First-principles data

According to LDA, cubic Nb6GeSb [Pm-3] has a mean atomic volume of 17.3 Å³/atom. At the r2SCAN+SOC level, 84R-silicon carbide [R3m] shows a computed E_gap of 2.33 eV. As measured, SiC (4H, P63mc) has a band gap of 3.27 eV (298 K). At the rVV10 level, 1T-Sc2CCl2 shows a computed E_gap of 0.84 eV. At the LDA level, L12 Fe3Pt [Pm-3m] (remark: doubtful: it includes the strain energy of another functional's geometry) shows an E_f of 0.00 eV per atom. At the PBEsol+DMFT level, cubic WIrNi4 [F-43m] (-1.5% equibiaxial strain in (001)) shows a largest paramagnetic-state d-shell local moment at long times of 0.137 Bohr magnetons, a highest instantaneous on-site magnetic moment of the d electrons of 1.038 Bohr magnetons and a quasiparticle mass renormalisation of 1.509. At the rVV10 level, C4H12Br4CuN2 [C2/c] (remark: without LO-TO splitting) shows a maximum zone-center phonon frequency (no LO-TO splitting) of 3147 cm-1. According to r2SCAN, orthorhombic CsRbMgI4 [Cmmm] has an electron effective mass m* of 0.48 m_e. According to PBEsol, monoclinic MgGa2Se3Te [C2] has an E_f of -0.66 eV per atom. At the PBEsol level, orthorhombic CoNiInSb [Pmn21] shows a mean atomic volume of 15.7 Å³/atom. At the HSE06 level, CuAu-type copper indium sulfide shows a computed E_g^dir of 1.252 eV and a median energy of optical transitions of 6.456 eV. Measurements on CuInS2 (I-42d) find a band gap of 1.57 eV. At the LDA level, tetragonal Bi2AsSeCl [I-4m2] (external pressure of 1 GPa) shows a mean atomic volume of 26.1 Å³/atom. According to PBEsol, a sheet of SnS2 (-2.4% biaxial strain in its plane) has an electron effective mass m* of 0.36 m_e. At the HSE06 level, trigonal In3AlNAs3 [P3m1] shows an E_f of -0.14 eV per atom. At the PBEsol level, rhombohedral Li3VSSe3 [R3m] shows a static k value of 4.5. According to BEEF-vdW, tetragonal Cu5Zn4Al [P4/mmm] (remark: doubtful: it includes the strain energy of another functional's geometry) has an E_f of -0.08 eV per atom. At the LDA level, tetragonal EuIr2Sb2 [I4/mmm] shows a density of electronic states g(E) within roughly 0.2 eV on either side of the Fermi level of 0.649 states/eV per atom, a near-E_F spin polarization of 25.32 % and a largest single-site spin moment (m_max) of 6.743 Bohr magnetons.